formula; symmetry; system; method; remark; result
Ru₅TaSi₄; P4/mmm, #123; at a pressure of 4 GPa; r2SCAN; -; density of states within about 0.2 eV of the Fermi energy 0.337 states/eV per atom
PdCuIn4; I422; -; HSE06; doubtful; density of states within about 0.2 eV of the Fermi energy 0.325 states/eV per atom
Zr₂SSe₂Te; P3m1, #156; -; LDA; -; density of states within about 0.2 eV of the Fermi energy 0.225 states/eV per atom
ZnCdSrSi₂; I-4m2, #119; -; HSE06; -; density of states within about 0.2 eV of the Fermi energy 0.123 states/eV per atom
PtSnS₂Te₂; P2/m, #10; -3.6% [100] uniaxial strain; LDA; doubtful: it relaxed to a cell whose proportions differ from the given one's by over 8%; "density of states within about 0.2 eV of the Fermi energy 0.352 states/eV per atom; E_strain 1.999 meV/atom; axial stress under uniaxial loading (tensile positive) -0.640 GPa"
Zr2InC; R3m; -; r2SCAN; -; "density of states within about 0.2 eV of the Fermi energy 0.261 states/eV per atom; mean carrier speed at the Fermi energy 5.974 10⁵ m/s"
TaZnN₂; P4/mmm, #123; -; HSE06; -; "density of states within about 0.2 eV of the Fermi energy 0.162 states/eV per atom; mean carrier speed at the Fermi energy 9.856 10⁵ m/s"
SnTa₂Mg; P4/mmm, #123; -; rMS-RPBEl; -; "density of states within about 0.2 eV of the Fermi energy 0.395 states/eV per atom; mean carrier speed at the Fermi energy 4.674 10⁵ m/s"
AgCoTe₄; P2/m, #10; at a pressure of 1.5 GPa; PBEsol; -; density of states within about 0.2 eV of the Fermi energy 0.542 states/eV per atom
Ta4CuNi2; Cmmm; -; PBEsol; -; density of states within about 0.2 eV of the Fermi energy 0.947 states/eV per atom
NiLaGe₂; R-3m, #166; -; r²SCAN+rVV10; -; "density of states within about 0.2 eV of the Fermi energy 0.328 states/eV per atom; mean carrier speed at the Fermi energy 5.724 10⁵ m/s; intraband plasma frequency ω_p (isotropic average) 4.013 eV; intraband plasma frequency ω_p (E ∥ ab) 4.063 eV; Drude plasma frequency for light polarized along c 3.910 eV; ρ_0λ averaged over transport directions 19.39 10⁻¹⁶ Ω m²"
MoPt; Pmma; +1% uniaxial strain along [001]; PBEsol; -; "density of states within about 0.2 eV of the Fermi energy 0.724 states/eV per atom; mean carrier speed at the Fermi energy 3.764 10⁵ m/s; E_strain 1.917 meV/atom; axial stress under uniaxial loading (tensile positive) 4.232 GPa"
In₃BN₂P₂; P-4m2, #115; under biaxial strain of +0.75% in the (001) plane; PBEsol+D3; -; density of states within about 0.2 eV of the Fermi energy 0.107 states/eV per atom
Ti3Mo; Immm; on the lattice of V3Mo; HISS; -; "density of states within about 0.2 eV of the Fermi energy 0.901 states/eV per atom; mean carrier speed at the Fermi energy 3.936 10⁵ m/s"
NbWVC3; Cm; -; BEEF-vdW; -; density of states within about 0.2 eV of the Fermi energy 0.637 states/eV per atom
In₃Ni₂; P-3m1, #164; -; r2SCAN; -; "density of states within about 0.2 eV of the Fermi energy 0.332 states/eV per atom; intraband plasma frequency ω_p (isotropic average) 5.162 eV; intraband plasma frequency ω_p (E ∥ ab) 5.534 eV; Drude plasma frequency for light polarized along c 4.323 eV; ρ_0λ averaged over transport directions 14.70 10⁻¹⁶ Ω m²; ρλ figure of merit for basal-plane transport 13.02 10⁻¹⁶ Ω m²"